rev-vdW-DF2 run on solid Ni(C5H5)2, molecular crystal, space group P21/c, 2 formula units per primitive cell, an ordered model of a disordered crystal finished: density = 1.607 g cm⁻³, lattice parameter along the unique axis = 8.135 Å, lowest optical phonon frequency at Γ = 40 1/cm
r²SCAN+rVV10 run on monoclinic (P21/c) Hf0.5Zr0.5O2 with Gd on 12.5% of the cation sites and compensating vacancies on 3.12% of the O sites, clamped to the polar phase's (001) plane at +2% biaxial strain, in its own lowest orientation, one quasi-random Hf14Zr14Gd4O62 cell finished: density = 7.864 g cm⁻³, effective phonon frequency of the polar modes = 333 1/cm
rev-vdW-DF2 run on solid Rh(C15H23Si2)(cod) (C15H23Si2 has SMILES C[Si](C)(C)c1cc([Si](C)(C)C)[c-]2ccccc12), molecular crystal, space group P21/c, 4 formula units per primitive cell, hypothetical packing copied from the Co analogue finished: density = 1.409 g cm⁻³, lattice parameter along the unique axis = 13.469 Å
r²SCAN+rVV10 run on HfO2 in the tetragonal P42/nmc phase with 6.25% silicon substitution on the cation sublattice, epitaxially strained to the (111) plane of the polar phase at -3% biaxial strain, in its own lowest-energy orientation, single Hf30Si2O64 SQS (remark: the tetragonal cell is distorted, and is tetragonal only on average) finished: density = 10.112 g cm⁻³, effective phonon frequency of the polar modes = 303 1/cm
r²SCAN+rVV10 run on ZrO2 with the monoclinic P21/c structure and 6.25% cationic substitution by Ti, epitaxially strained to the (111) plane of the polar phase at +2% biaxial strain, in its own lowest-energy orientation, single Zr30Ti2O64 SQS finished: density = 5.953 g cm⁻³, effective phonon frequency of the polar modes = 331 1/cm
r²SCAN+rVV10 run on Sr-doped monoclinic Hf0.5Zr0.5O2 (P21/c) with Sr on 6.25% of cation sites and charge-compensating vacancies on 3.12% of O sites, unstressed, disorder represented by a single Hf15Zr15Sr2O62 quasirandom cell finished: density = 7.720 g cm⁻³, effective phonon frequency of the polar modes = 336 1/cm
DFT (PBEsol) run on Rh in Fm-3m, randomly placed interstitial H atoms, N_defects/N_sites = 12.0/100 finished: density = 12.4 g cm⁻³, volume dilatation referred to a perfect lattice of as many sites (uncertain by no less than 0.5 percentage points) = 2.2 %
DFT (PBEsol) run on ZrAl3 in I4/mmm, randomly placed Al vacancies, Strukturbericht D023, 12.0 defects/100 lattice sites = 16% of Al sites (remark: a cell changed shape, which a film might not allow; not fully relaxed) finished: density = 3.99 g cm⁻³, volume dilatation referred to a perfect lattice of as many sites (uncertain by no less than 0.5 percentage points) = -3.0 %